## NiAuIn2 [P2/m], +1.5% biaxial strain in the (100) plane
PET-OMat-S (machine-learned potential) results
volume: 21 Å³/atom

## tetragonal CoCu2Al [P4mm, no. 99]
EAM (force field) results
remark: doubtful: it relaxed to a cell whose proportions differ from the given one's by over 8%; without LO-TO splitting
highest zone-center phonon frequency: 284 cm-1

## beta-Ge3N4 [P63/m], started as P63
PBE0@PBE results
computed smallest direct gap: 4.051 eV

## tetragonal LaAlSi [I4_1md, no. 109], +1% isotropic strain within the (001) plane
DFT (PBE) results
volume: 23 Å³/atom